Al1 F5 Nb1 in No. 71 was studied in r2SCAN (remark: doubtful: a missing or small moment may come from starting with too little spin, or none), where its crystal density equals 3.928 g/cm³, its ⟨dNN⟩ equals 1.825 angstrom, its lattice parameter a equals 3.391 angstrom, its cell parameter along the b axis equals 6.830 angstrom, its c-axis length equals 7.844 angstrom and its mean distance between the niobium site and the 6 closest atoms equals 2.255 angstrom. Au2 Co1 Pd1 in No. 123 was studied in PBEsol (remark: doubtful), where its crystal density equals 15.72 g/cm³. MnNi3S4 in P-43m was studied in PBEsol, where its crystal density equals 4.589 g/cm³, its ⟨dNN⟩ equals 2.153 angstrom, its lattice parameter a equals 5.066 angstrom and its mean distance between the manganese site and the 10 closest atoms equals 2.376 angstrom. Within PBEsol, ErRu2GeC in Cmcm is found to have a crystal density of 9.916 g/cm³, a ⟨dNN⟩ of 2.136 angstrom, a lattice parameter a of 3.817 angstrom, a cell parameter along the b axis of 11.03 angstrom, a c-axis length of 7.225 angstrom and a mean distance between the erbium site and the 4 closest atoms of 2.674 angstrom. Ag1 Ni1 in No. 51 was studied in r2SCAN, where its crystal density equals 9.933 g/cm³, its ⟨dNN⟩ equals 2.612 angstrom, its lattice parameter a equals 4.384 angstrom, its cell parameter along the b axis equals 2.710 angstrom, its c-axis length equals 4.688 angstrom and its mean distance between the nickel site and the 12 closest atoms equals 2.691 angstrom. Ta1 Te4 W1 in No. 35 was studied in r2SCAN+rVV10, where its crystal density equals 8.971 g/cm³, its ⟨dNN⟩ equals 2.740 angstrom, its lattice parameter a equals 3.637 angstrom, its cell parameter along the b axis equals 14.27 angstrom, its c-axis length equals 6.242 angstrom and its mean distance between the tantalum site and the 6 closest atoms equals 2.785 angstrom. Within PBEsol, Au2 Fe1 Ni8 in No. 12 is found to have a crystal density of 11.85 g/cm³, a ⟨dNN⟩ of 2.441 angstrom, a lattice parameter a of 13.05 angstrom, a cell parameter along the b axis of 3.594 angstrom, a c-axis length of 5.719 angstrom and an angle between the a and c axes of the conventional cell of 106.0 deg. S3 Sr1 Y2 in No. 164 (ordered, space group P3m1, 33% unlike pairs) was studied in r2SCAN, where its crystal density equals 4.381 g/cm³, its ⟨dNN⟩ equals 2.808 angstrom, its lattice parameter a equals 3.992 angstrom and its c-axis length equals 19.86 angstrom.